First-principles data

At the PBEsol level, Nb2Co7 in C2/m, #12 (ε_biax = -1.6% in the (100) plane) shows a theoretical bandgap of 0.00 eV.

According to HSE06+D3, krypton in P63/mmc, #194 (at 0.5 GPa) has a theoretical bandgap of 8.70 eV. When Kr (solid, Fm-3m) at ambient pressure is measured, the band gap is 11.7 eV (from Wannier series limit, n=2 and 3 lines, optical exciton series).

At the HSE06 level, Hf4FeZn3 in P4/mmm, #123 (moments aligned ferromagnetically) shows a theoretical bandgap of 0.00 eV.

At the HSEsol+SOC level, NbRu5PtAl5 in I-4m2, #119 shows a theoretical bandgap of 0.00 eV.

According to HSE06, BaAg2GeS3Se in P21, #4 (ε_biax = -1% in the (100) plane) has a theoretical bandgap of 1.60 eV.

According to vdW-DF-C09, SiBi4Se7 in P-3m1, #164 (ε_biax = -4.5% in the (0001) plane) has a theoretical bandgap of 0.41 eV.

At the HSE06 level, RhPtAl2 in Fm-3m, #225 shows a theoretical bandgap of 0.00 eV.

At the HSE06+D3(BJ) level, alpha-tetrathiafulvalene (C6H4S4) in P21/c, #14 (at 1.5 GPa) shows a theoretical bandgap of 1.98 eV.

According to HSE12s, TiCo in Pm-3m, #221 (uniaxially strained by -3.6% along [111]) (remark: doubtful) has a theoretical bandgap of 0.00 eV. In experiments on unstrained TiCo (Pm-3m), the band gap is 0 eV (a metal, no gap).

At the M06-HF level, C18H4I4N4S4 in P-1, #2 (at 2 GPa) shows a theoretical bandgap of 6.98 eV.

According to r2SCAN, Au2C2N2TeSe in P3m1, #156 has a theoretical bandgap of 0.00 eV.

According to HISS, Ca2Pd6Ga in C2/m, #12 has a theoretical bandgap of 0.00 eV.

At the WC level, yttrium sulfide in Fddd, #70 (lattice parameters set to Sc2S3 values) shows a theoretical bandgap of 0.88 eV. Experimentally, unstrained Y2S3 (monoclinic, P21/m) has a band gap of 2.58 eV.

According to r2SCAN, La4AgO7 in C2/m has a theoretical bandgap of 0.00 eV.

At the HSE06 level, YNi3B2 in P6/mmm, #191 (lattice parameters set to YRh3B2 values) shows a theoretical bandgap of 0.00 eV.

According to DD-r²SCANH, LiTiRhGe in F-43m, #216 has a theoretical bandgap of 1.62 eV.